First-principles data

strontium hafnium oxide (space group Imma) by DFT-PBE → energy relative to the I4/mcm structure -4.07 meV/atom